{"compound": "hydroxylated α-Al2O3(0001) (15.3 bridging OH/nm²)", "system": "surface O atom (bonded to H, and to P of the adsorbate; donating an H bond to O; 2.2 Å above the adsorbate-free surface's top heavy atom) beside reacted PF5 (split into F4HOP (with OH from the slab, with no bond to the surface) and F (on Al)), 0.73 nm⁻² coverage", "method": "r²SCAN+rVV10", "remark": "other products may be lower", "d(O–H) [Å]": 1.03, "O–P bond length to the adsorbate [Å]": 1.54, "H···A contact length of the donated hydrogen bond (A = O) [Å]": 1.54}
{"compound": "SiO2(101) (α-cristobalite, single SiOH: 4.9 nm⁻²)", "system": "surface O atom (bonded to H and Si, and to Hf of the adsorbate; level with the adsorbate-free surface's top heavy atom) beside the adsorbed product of the step Hf-O-H* + InMe3 → Hf-O-InMe2* + CH4 (earlier: HfCl4 binds at O-H and loses Cl as HCl, then H2O replaces the grafted group's Cl with OH, releasing HCl (three times)), 0.61 nm⁻² coverage", "method": "r²SCAN+rVV10", "remark": "the product may have lower forms", "d(O–H) [Å]": 0.97, "d(O–Si) [Å]": 1.66, "O–Hf bond length to the adsorbate [Å]": 2.31}
{"compound": "hydroxylated monoclinic HfO2(-111), with 2.3 terminal OH and 2.3 bridging OH per nm²", "system": "surface O atom (bonded to H and Hf, and to Si of the adsorbate; donating an H bond to O; 0.4 Å above the adsorbate-free surface's top heavy atom) beside reacted SiMe3(OMe) (split into C3H9Si (on O) and CH3O (on Hf)), coverage 0.76 per nm²", "method": "r²SCAN+rVV10", "remark": "other products may be lower", "d(O–H) [Å]": 0.99, "d(O–Hf) [Å]": 2.30, "O–Si bond length to the adsorbate [Å]": 1.69, "H···A contact length of the donated hydrogen bond (A = O) [Å]": 1.82}